DFT results

DFT-PBEsol gives La<sub>8</sub>O<sub>8</sub>Te<sub>3</sub>S (#123) (remark: doubtful) a directionally averaged hole effective mass (harmonic mean) of 0.565 m0.

LAK gives Sn<sub>4</sub>MgTe<sub>5</sub> (#87) a directionally averaged hole effective mass (harmonic mean) of 0.129 m0.

AK13 gives Sr<sub>2</sub>Ca<sub>2</sub>SiGe (#115) (remark: doubtful) a directionally averaged hole effective mass (harmonic mean) of 1.124 m0.

vdW-DF predicts that Hf4ZrS9Se (P3m1) has a directionally averaged hole effective mass (harmonic mean) of 0.317 m0.

DFT-PBEsol predicts that BiInNa<sub>2</sub>Cl<sub>6</sub> (#146) has a directionally averaged hole effective mass (harmonic mean) of 1.177 m0.

r²SCAN+D3(BJ)-ATM predicts that C<sub>22</sub>H<sub>18</sub>N<sub>4</sub>O<sub>6</sub>S<sub>2</sub> (#14) (under uniaxial strain of +0.5% in the [100] direction) (remark: doubtful) has a directionally averaged hole effective mass (harmonic mean) of 4.647 m0.

WC predicts that BiAlSr<sub>2</sub>O<sub>6</sub> (#87) (remark: doubtful) has a directionally averaged hole effective mass (harmonic mean) of 1.243 m0.

AM05 gives TiBi<sub>2</sub>SrO<sub>6</sub> (#146) a directionally averaged hole effective mass (harmonic mean) of 2.840 m0.

DFT-r2SCAN predicts that Mg<sub>3</sub>Al<sub>3</sub>Si<sub>2</sub>TaO<sub>14</sub> (#150) (remark: doubtful) has a directionally averaged hole effective mass (harmonic mean) of 5.123 m0.

mBJ gives MgPb<sub>3</sub>S<sub>4</sub> (#65) a directionally averaged hole effective mass (harmonic mean) of 0.163 m0 and a median optical excitation energy of 4.195 eV.

DFT (LDA) gives cubic potassium manganese chloride (at p = 1 GPa) a directionally averaged hole effective mass (harmonic mean) of 0.987 m0 and a highest spin magnetic moment among all atomic sites of 4.148 μB. Experimentally, KMnCl3 (β, Pnma) at ambient pressure has an ordered moment of 3.78 μB (for Mn, spiral magnetic structure).

r²SCAN+D4 gives BSe (boron monoselenide) (#166) (at p = 4 GPa) a directionally averaged hole effective mass (harmonic mean) of 0.443 m0.

DFT (LDA) predicts that C<sub>11</sub>H<sub>8</sub>BrN<sub>3</sub>O (#2) (at p = 2 GPa) has a directionally averaged hole effective mass (harmonic mean) of 1.930 m0.

vdW-DF-C09 gives CdGeO<sub>2</sub> (#8) a directionally averaged hole effective mass (harmonic mean) of 0.816 m0.

HSE06+D3 predicts that N (nitrogen) (#194) (remark: doubtful) has a directionally averaged hole effective mass (harmonic mean) of 3.267 m0.

DFT-r2SCAN predicts that MgSiSe<sub>3</sub> (#15) has a directionally averaged hole effective mass (harmonic mean) of 1.029 m0.

DFT-r2SCAN predicts that Rb<sub>2</sub>KCs<sub>3</sub>Te<sub>6</sub> (#44) has a directionally averaged hole effective mass (harmonic mean) of 1.227 m0.

DFT-r2SCAN predicts that Cd<sub>2</sub>AgCu<sub>3</sub>Si<sub>2</sub>Se<sub>4</sub>Te<sub>4</sub> (#5) (same cell size and shape as Cu<sub>3</sub>AgCd<sub>2</sub>Si<sub>2</sub>S<sub>4</sub>Te<sub>4</sub>) has a directionally averaged hole effective mass (harmonic mean) of 0.312 m0.

DFT-r2SCAN gives SrSnO<sub>3</sub> (strontium stannate) (#74) ((100)-plane biaxial strain: +1%) (remark: doubtful) a directionally averaged hole effective mass (harmonic mean) of 1.661 m0.

DFT-PBEsol predicts that V<sub>2</sub>GaAlO<sub>8</sub> (#2) (remark: doubtful) has a directionally averaged hole effective mass (harmonic mean) of 1.589 m0.

DFT-PBEsol predicts that TiAl<sub>2</sub>BaO<sub>6</sub> (#148) (remark: doubtful) has a directionally averaged hole effective mass (harmonic mean) of 1.925 m0.

r²SCAN+D3(BJ) predicts that C<sub>6</sub>H<sub>5</sub>FN<sub>2</sub> (#2) (at p = 1.5 GPa) (remark: doubtful) has a directionally averaged hole effective mass (harmonic mean) of 4.223 m0.

DFT (LDA) gives C<sub>8</sub>H<sub>2</sub>F<sub>4</sub>O<sub>4</sub> (#12) (at p = 4.5 GPa) a directionally averaged hole effective mass (harmonic mean) of 4.061 m0.

TPSS gives P<sub>2</sub>O<sub>5</sub> (phosphorus pentoxide) (#194) a directionally averaged hole effective mass (harmonic mean) of 1.988 m0.